DFT results

Compound	System	Functional	Remark	O 1s BE shift (initial state only) vs. mean O BE of the defect-free film [eV]	Initial-state contribution to the O 1s binding energy shift, referenced to the same atom with no defect present [eV]
amorphous InGaZnO4	O atom (neighbours Zn at 1.94 Å (which has 5 O), Ga at 2.00 Å (5 O), Zn at 2.05 Å (4 O), In at 2.11 Å (6 O); 2.43 Å from the defect) at interstitial H (charge -1; as H on metal; nearest metals Zn at 1.7 Å, Ga at 1.9 Å, In at 3.0 Å, In at 3.3 Å and Zn at 3.4 Å)	r²SCAN	not checked against measurements; a learned potential made the glass; usually not the lowest form at this charge; without the cell's charged background, about 0.2 eV higher per unit of positive charge; with the core hole its sign may differ	-0.43	-0.80